Calculated properties

At the optB88-vdW//r2SCAN+rVV10 level, the reaction [C4H7O]* + HfCp(NMe2)3 → NMe2* + [C4H7O]Hf(C5H5)(NMe2)2* (HfCp(NMe2)3 = (cyclopentadienyl)tris(dimethylamido)hafnium) at a full inhibitor layer of butanal (bound by butanal → C4H7O* + ½ H2; 3.8 per nm²), less one molecule per cell, on clean ruthenium (0001) surface (1.57 nm² surface unit cell) (remark: not checked against measurements; from a constrained structure, not a true saddle) shows an apparent barrier (transition state vs. separated reactants) of 0.01 eV and an activation barrier relative to the adsorbed state of 1.15 eV.
According to r2SCAN+rVV10, the reaction [C11H19O2]* + HfCp(NMe2)3 → NMe2* + [C11H19O2]Hf(C5H5)(NMe2)2* (HfCp(NMe2)3 = (cyclopentadienyl)tris(dimethylamido)hafnium) at a full inhibitor layer of 2,2,6,6-tetramethyl-3,5-heptanedione (enol) (bound by Hthd + OH* → C11H19O2* + H2O; 1.7 per nm²), less one molecule per cell, on a-HfO$_2$ with an OH site density of 6.7 sites/nm² (1.19 nm² surface unit cell) (remark: not checked against measurements; from a constrained structure, not a true saddle; one patch of a glass that a learned potential made) has an apparent barrier (transition state vs. separated reactants) of 1.49 eV and an activation barrier relative to the adsorbed state of 2.63 eV.
According to rev-vdW-DF2 on r2SCAN+rVV10 geometries, the reaction Si-N + H2O → Si-OH + H-N of one molecule with one Si-N bond in amorphous Si4O5N2 (at one 1.76 Å bond picked as typical, with the attacked Si bonded to 3 O and 1 N, and the leaving N to 3 Si at angles of 111° and 119° to the bond) (remark: barely checked against measurements; a learned potential made the glass; probably about 0.2 eV too low, to judge by coupled cluster on molecules; the highest of 2 saddles) has an energy of the activated complex relative to the free gas and the bare glass of 1.48 eV and an activation barrier ΔE‡ referenced to the molecule's most stable precursor state at the bond of 1.73 eV.
At the ωB97M-V//r2SCAN+rVV10 level, the reaction O-H* + MoO2Cl2 → O-MoO2Cl* + HCl at a full inhibitor layer of 2,2,6,6-tetramethyl-3,5-heptanedione (enol) (bound by Hthd + OH* → C11H19O2* + H2O; 1.4 per nm²), less one molecule per cell, on a-SiO$_2$ with an OH site density of 4.1 sites/nm² (1.45 nm² surface unit cell) (remark: not checked against measurements; one patch of a glass that a learned potential made; the slab has a lower form) shows an apparent barrier (transition state vs. separated reactants) of -0.31 eV, an activation barrier relative to the adsorbed state of 0.67 eV, a reaction energy before product desorption, relative to the separated reactants of -0.77 eV and a reaction energy from the separated reactants to the separated products of -0.37 eV.